First-principles data

r2SCAN run on Ge4 Si3 Sn1 (space group Cm, monoclinic) finished: cell parameter a = 13.33 Å, b-axis length = 4.016 Å, lattice parameter c = 6.970 Å, β (conventional cell) = 99.93 degrees